Computed values

1. BaSrPd2As2 [P-3m1]: r²SCAN+rVV10 states at the Fermi level per eV per atom of its element (Ba 5d) 0.27, states at the Fermi level per eV per atom of its element (Sr 4d) 0.30, states at the Fermi level per eV per atom of its element (Pd 4d) 0.59, states at the Fermi level per eV per atom of its element (As 4s) 0.021, states at the Fermi level per eV per atom of its element (As 4p) 0.96
2. Ba$_2$Fe$_3$F$_{10}$ [P2$_1$/c, monoclinic]: HSE theoretical band gap 3.69 eV
3. VMnRuAl [F-43m, cubic]: r²SCAN mean Bader basin volume (V) 9.7 Å³, mean Bader basin volume (Mn) 13.8 Å³, mean Bader basin volume (Ru) 22.0 Å³, mean Bader basin volume (Al) 6.2 Å³
4. MgSc$_4$Se$_5$ [I4/m, tetragonal]: r²SCAN field gradient Vzz (Mg) 0.14 ×10²¹ V/m², field gradient's asymmetry (Mg) 0.00, quadrupole coupling size (Mg) 0.671 MHz, highest NQR line (Mg) 0.201 MHz, field gradient Vzz (Sc) 0.12 ×10²¹ V/m², field gradient's asymmetry (Sc) 0.94
5. CsIn$_2$NpI$_6$ [R3, rhombohedral], 237Np Mössbauer spectroscopy: r²SCAN isomer shift against NpAl2 (Np) 29 mm/s
6. Ba$_2$PdBi$_5$ [I4mm, tetragonal]: r²SCAN+rVV10 interband ε2 (3 eV) 7.8, interband ε2 (5 eV) 5.0
7. Ti$_6$ZnAl$_5$ [Cmmm, orthorhombic]: r²SCAN field gradient Vzz (Zn) -5.43 ×10²¹ V/m², field gradient's asymmetry (Zn) 0.02, quadrupole coupling size (Zn) 16.0 MHz, highest NQR line (Zn) 4.80 MHz
8. rock salt GeSe [Fm-3m, cubic]: r²SCAN permittivity at 633 nm (ε1) 20, permittivity at 633 nm (ε2) 69
9. KTl3Cr2O8 [P-3m1]: r²SCAN field gradient Vzz (K) -2.98 ×10²¹ V/m², field gradient's asymmetry (K) 0.00, quadrupole coupling size (K) 4.35 MHz, highest NQR line (K) 2.18 MHz, field gradient Vzz (Cr) -0.43 ×10²¹ V/m², field gradient's asymmetry (Cr) 0.00
10. Cu$_2$Au$_8$Sn [C2/m, monoclinic]: r²SCAN mean Bader basin volume (Cu) 11.1 Å³, mean Bader basin volume (Au) 18.5 Å³, mean Bader basin volume (Sn) 16.9 Å³
11. Mg3PtGa3 [C2/m]: r²SCAN states at Fermi level with spin-orbit coupling 0.26 per eV per atom
12. RbHoBr$_4$ [C2/c, monoclinic]: r²SCAN+rVV10 formation energy -2.06 eV per atom